Crystal  Symmetry  System  Method  Result
Nb4VN5  P-6m2  O substituting for N (site 2 of 3), 1 in 20  PBEsol+DMFT  long-time d-shell moment in the paramagnet (maximum over sites) 0.081 Bohr magnetons; largest equal-time local magnetic moment of any d shell 1.691 Bohr magnetons
Heusler Rh₂NiSn(110) surface  -  6.5 Å thick film  DFT (PBEsol)  magnetic moment 0.36 μB/atom